DFT results

When sphalerite ZnSe is calculated with MACE-MPA-0 (machine-learned potential), the shear modulus (Hill average) is 26.41 GPa, the Young's modulus (Hill average) is 68.73 GPa, the elastic constant C11 is 78.50 GPa, the elastic constant C12 is 47.24 GPa and the elastic constant C44 is 37.53 GPa. Measurements on it find a shear modulus of 29.1 GPa, a Young's modulus of 67.2 GPa (cubic), a C11 of 86.4 GPa (cubic), a C12 of 49.8 GPa (298 K) and a C44 of 44.05 GPa (cubic, single crystal, 298 K, constant E).
We ran Stillinger-Weber (force field) on Hg4S2SeTe in P3m1, #156 (P3m1 ordered phase, 30% dissimilar pairs) and found that its energy relative to the P3m1 order with 20% unlike pairs is 0.160 meV/atom.
When CoAs6Te2 in P-62m, #189 is calculated with LDA, the volume is 20.3 Å³ per atom.
We ran GGA-PBE on SnSi7C8 in Cm, #8 ([001] axis strained uniaxially by -1.5%) and found that its longest distance from Si to its first shell of neighbours is 1.972 Å and its mean transverse strain is 0.240 %.
When an atomically thin sheet of GaIn5Te2Se4 (under an in-plane biaxial strain of -3%) is calculated with revPBE, the calculated smallest direct gap is 1.252 eV.
We ran GGA-PBEsol on Fe5Co4Ni in P4/mmm (-0.5% biaxial strain in the (001) plane) and found that its lattice constant a is 2.805 Å, its lattice constant c is 13.91 Å, its density is 8.703 g/cm³, its mean distance to the nearest neighbour is 2.419 Å, its shortest distance from Co to its first shell of neighbours is 2.410 Å and its longest distance from Co to its first shell of neighbours is 2.805 Å.
When AlBN2 in P-4m2 (-3.6% biaxial strain in the (001) plane) is calculated with GGA-PBEsol, the energy relative to the unstrained cell is 35.61 meV/atom and the mean in-plane stress, positive in tension is -20.62 GPa.
We ran r2SCAN+D3(BJ) on W2Mo2S3Te5 in Pm and found that its calculated band gap is 0.75 eV.
We ran GW (G0W0 from PBE) on layered hexagonal ScN and found that its calculated band gap is 1.46 eV. Experiment gives ScN (Fm-3m) a band gap of 0.9 eV.
We ran GGA-PBE on cubic TiSrO3 ([111] axis strained uniaxially by +3%) and found that its mean electron effective mass is 0.58 electron masses. In the lab, TiSrO3 (Pm-3m) shows an electron mass of 1.3 m_e (density-of-states, degenerate n-type, Schottky barrier tunnelling).
We ran revPBE on InCuO in Cmme (at 10 GPa) and found that its density of states within about 0.2 eV of the Fermi level is 0.186 states/eV per atom.
We ran LDA on GeSi3O8 in C2 (+2% biaxial strain in the (100) plane, other dimensions held) and found that its energy relative to the unstrained cell is 1.045 meV/atom and its mean in-plane stress, positive in tension is 0.750 GPa.
When Mn2SrBaO6 in P-6m2, #187 (uniaxial ε_[1-100] = +2.4%, ε⊥ = 0) is calculated with r²SCAN (remark: not the ground state), the net magnetic moment is 0.60 μB per atom.
We ran MACE-MPA-0 (machine-learned potential) on Cu7AgO4 in R-3m, #166 (remark: doubtful: it relaxed to a cell whose proportions differ from the given one's by over 8%) and found that its shear modulus (Hill average) is 8.07 GPa, its Young's modulus (Hill average) is 23.55 GPa, its elastic constant C11 is 102.2 GPa, its elastic constant C12 is 83.74 GPa, its elastic constant C13 is 97.42 GPa and its elastic constant C33 is 125.5 GPa.
When AlGa3N2P2 in P3m1, #156 is calculated with GGA-PBEsol, the elastic constant C44 is 51.91 GPa, the Poisson's ratio (Hill average) is 0.279, the Vickers hardness (empirical estimate) is 9.003 GPa, the longitudinal speed of sound in a polycrystal is 6.624 km/s, the transverse speed of sound in a polycrystal is 3.667 km/s and the elastic Debye temperature is 490.3 K.
We ran GGA-PBE on AlLiS2 in P3m1, #156 and found that its shear modulus (Hill average) is 18.51 GPa, its Young's modulus (Hill average) is 47.95 GPa, its elastic constant C11 is 83.53 GPa, its elastic constant C12 is 36.68 GPa and its elastic constant C13 is 17.97 GPa.
We ran GGA-PBEsol on Mg3MnZn2O6 in P3m1 (P3m1 order with 25% unlike pairs) (remark: not the ground state) and found that its volume is 12.1 Å³ per atom.
We ran HSE06@PBE on AlIn2N3 in P-3m1, #164 ([11-20] axis strained uniaxially by -1.2%) and found that its calculated band gap is 1.87 eV.
We ran MS2 on zinc blende BeSe ([110] axis strained uniaxially by -2%) and found that its volume is 16.8 Å³ per atom.
When CoAg in P-6m2 (-1.2% uniaxial strain along [11-20]) is calculated with LDA, the volume is 13.2 Å³ per atom.
We ran SevenNet-0 (machine-learned potential) on TiRuHfN3 in Imm2, #44 and found that its formation energy is -1.07 eV per atom.
We ran PET-OMat-S (machine-learned potential) on Li2TaSbO6 in R3 and found that its elastic constant C44 is 132.7 GPa, its Poisson's ratio (Hill average) is 0.197, its longitudinal speed of sound in a polycrystal is 6.661 km/s, its transverse speed of sound in a polycrystal is 4.092 km/s and its elastic Debye temperature is 609.4 K.
When In3AlN4 in Cm, #8 (-2.25% (010) biaxial strain, out-of-plane dimension fixed) is calculated with SCAN, the calculated band gap is 0.91 eV.
When InAl2Sc3N6 in P1, #1 (P1 ordered phase) is calculated with PET-OMAD-S (machine-learned potential), the formation energy is -1.37 eV per atom.
We ran rigid-ion Morse (force field) on ZrMnO3 in R3c, #161 and found that its lowest optical phonon at the zone centre (negative if imaginary) is 139.1 cm⁻¹.
We ran WC on W3MoO12 in Pmm2 (-2.4% biaxial strain in the (001) plane) and found that its volume is 13.6 Å³ per atom.
When NbNaSeS in P-6m2, #187 ([0001] axis strained uniaxially by -1.5%) is calculated with LDA, the mean transverse strain is 0.314 %.
When Cd2Sn2MgS5 in Imm2, #44 (biaxial ε∥ = +0.8%, (010) plane) is calculated with LDA, the density of states within about 0.2 eV of the Fermi level is 0.136 states/eV per atom, the energy relative to the unstrained cell is 1.359 meV/atom and the mean in-plane stress, positive in tension is 1.297 GPa.
When Sc3C2Br in P-3m1 is calculated with WC (remark: doubtful), the hole mass (harmonic mean over directions) is 0.649 m_e.
When AlNbTiC in P-3m1, #164 is calculated with PW91, the density of states within about 0.2 eV of the Fermi level is 0.316 states/eV per atom.
When Ta2W2Se7Te in P1 (+1.6% uniaxial strain along [001]) is calculated with revTPSS (remark: doubtful), the density of states within about 0.4 eV of the Fermi level is 0.476 states/eV per atom.
We ran GGA-PBEsol on SnHfO4 in P-3m1, #164 and found that its hole mass (harmonic mean over directions) is 1.616 m_e.